First-principles data

compound, case, theory, remark, surface-normal component of the infrared intensity per cell [km/mol]
alpha-cristobalite SiO2 (101) surface carrying 4.9 × 10¹⁴ single silanols/cm², "band of the torsion of OH2 bonded to La (mixed with the torsion of OH bonded to Si; one mode per cell) at the reacting site before the step La-O-H* + HfCl4 → La-O-HfCl3* + HCl (earlier: LaCp3 binds at O-H and loses Cp as CpH, then H2O replaces the grafted group's Cp with OH, releasing CpH (twice)), slab model with a cell area of 1.6 nm²", PBEsol, "not checked against measurements; other bonds also changed, which the equation doesn't show; less sure, as it couples to atoms that were held", 0.9